- the reaction OH* → H* + O* on Ir(111) precovered with 9.7 O per nm², 1.03 nm² cell: optB88-vdW//rev-vdW-DF2 (remark: the same calculation in rev-vdW-DF2 missed its lab check on clean surfaces' barriers; the layer rearranges into a higher form than its reference, and a lower one may exist; the barrier may be too high, as the path starts above the reactants' lowest state; the search may have missed a lower arrangement of the layer) reaction barrier measured from the adsorbed reactant 1.75 eV, reverse reaction barrier with respect to separately adsorbed products 0.82 eV
- a-Ga2O3, O atom (bonded to 3 Ga at 1.89 to 1.94 Å), pristine, quenched model 1: r2SCAN with semicore states (remark: such values missed their lab check; a learned potential made the glass) ¹⁷O quadrupolar coupling constant C_Q 5.57 MHz
- vapor-phase conversion of TiF4 and AlH(CH3)2 into TiHF3 and Al(CH3)2F by exchange of ligands: collision-limit rate theory on CCSD(T)//ωB97X-D3(BJ) (remark: not checked against measurements; no saddle was found, and the real rate may be far lower) log10 of an upper limit on the rate constant (cm³ molecule⁻¹ s⁻¹) at 100 °C in the high-pressure limit -9.5, log10 of an upper limit on the rate constant (cm³ molecule⁻¹ s⁻¹) at 200 °C in the high-pressure limit -9.4, log10 of an upper limit on the rate constant (cm³ molecule⁻¹ s⁻¹) at 300 °C in the high-pressure limit -9.4, log10 of an upper limit on the rate constant (cm³ molecule⁻¹ s⁻¹) at 400 °C in the high-pressure limit -9.4
- bare Cu(111) surface, full inhibitor layer of N,N-dimethylaniline (bound by PhNMe2 → C8H10N* + ½ H2), lateral cell area 1.48 nm², 2.0 molecules per square nanometre: r2SCAN+rVV10 (remark: the full layer is unfavourable at 200 °C and 100 Pa; this layer may not form) mean surface-adsorbate C-Cu bond length 2.07 Å, Bader charge of the largest adsorbed moiety of a molecule, averaged over the molecules -0.16 e, change in the cell's dipole moment from the uninhibited surface (positive if its positive end points outward) 1.04 e Å
- HfF4(100), reaction Hf(CH3)2* + 2 F* → Hf vacancy + HfF2(CH3)2(g) at a top Hf atom (originally bonded to 6 F), 1.52 nm² surface cell: HSE06-D3(BJ)//r2SCAN+rVV10 (remark: not checked against measurements) etch product desorption energy 3.00 eV
- N adsorbed on clean Mo(110), coverage 3.6 nm⁻², reaction NH3(g) → N(surface) + 3/2 H2(g), 0.84 nm² surface cell: r2SCAN+rVV10 (remark: this method missed its lab check) mean differential reaction energy over the range from zero to this coverage -1.06 eV
- orthorhombic Hf0.5Zr0.5O2 between TiN(111) electrodes with 5.6 more O per nm², O atom (bonded to 1 Hf at 2.03 Å and 3 Ti at 2.12 to 2.15 Å; 3.1 Å from the defect's centre; 1.2 Å outside the electrode's outer plane that the polarization points towards) at Al on Hf's site (3.1 Å into the orthorhombic Hf0.5Zr0.5O2 from the electrode's outer plane that the polarization points towards) in a stack: r2SCAN ΔSCF (remark: atoms' shifts narrowly missed their lab check; one small model of the interface; the oxide has a head-to-head domain wall; the shift's zero is unsure by a few tenths of an eV) core-level O 1s binding-energy shift (relative to the mean line 3 to 5.5 Å from the metal in the orthorhombic Hf0.5Zr0.5O2 without the defect) -0.35 eV
- gaseous Ni(C2H4)(CO)3: PBE0-D3(BJ) magnitude of the dipole moment 1.85 D, energy of the highest-lying occupied molecular orbital -7.04 eV, calculated HOMO-LUMO energy gap 6.06 eV, ZPE correction to the electronic energy 205.3 kJ mol⁻¹, absolute entropy at 298 K (standard state) 430 J/(mol K), wavenumber of the strongest IR-active mode in the harmonic approximation 2124 cm-1